{"formula": "Pd₅TiGe", "sg": "P4/mmm, No. 123", "xc": "r2SCAN", "states at the Fermi level per eV per atom of its element (Ti 3d)": 0.94, "states at the Fermi level per eV per atom of its element (Pd 4d)": 0.12, "states at the Fermi level per eV per atom of its element (Ge 4s)": 0.089, "states at the Fermi level per eV per atom of its element (Ge 4p)": 0.26}
{"formula": "Ca₂Sr₉Ba", "sg": "P4/mmm, No. 123", "xc": "r2SCAN", "states at the Fermi level per eV per atom of its element (Ba 5d)": 1.01, "states at the Fermi level per eV per atom of its element (Sr 4d)": 0.61, "states at the Fermi level per eV per atom of its element (Ca 3d)": 0.33}